DFT results

Q: What does HSE give for La7In [Fm-3m, #225] (+3% axial strain in the [110] direction)?
A: The lowest optical-branch frequency at the BZ center (negative for an imaginary mode) is -35.99 1/cm.

Q: What does GGA-PBEsol give for RbLaSnBr6 [P312] (+1% biaxial strain in the (11-20) plane)?
A: The lowest optical-branch frequency at the BZ center (negative for an imaginary mode) is 15.02 1/cm, the ε∞ (isotropic average) is 3.405 and the zero-frequency electronic refractive index (directional average) is 1.845.

Task: estimate the PET-MAD-S 1.6+D3(BJ) (machine-learned potential) result for Ba4AsSe2Br [P2/m] (on the lattice of Ba4AsSe2Cl).
Answer: lowest optical-branch frequency at the BZ center (negative for an imaginary mode) 46.17 1/cm

Task: estimate the r²SCAN result for AlHf4N4 [I4/m].
Answer: lowest optical-branch frequency at the BZ center (negative for an imaginary mode) 107.4 1/cm

Task: estimate the r²SCAN result for NaGaGeSeS3 [P1, #1].
Answer: lowest optical-branch frequency at the BZ center (negative for an imaginary mode) 68.57 1/cm, ε∞ (isotropic average) 4.726 and zero-frequency electronic refractive index (directional average) 2.174

Task: estimate the HSE result for RbNa2CuO2 [Pnnm].
Answer: lowest optical-branch frequency at the BZ center (negative for an imaginary mode) 44.89 1/cm

Q: What does GGA-PBEsol give for Zn3Se2Te [Imm2, #44] ((001) biaxial strain, ε = +3%)?
A: The lowest optical-branch frequency at the BZ center (negative for an imaginary mode) is 60.41 1/cm.

Q: What does GGA-PBEsol give for Sc2PtPd [P4/mmm, #123]?
A: The lowest optical-branch frequency at the BZ center (negative for an imaginary mode) is 81.84 1/cm.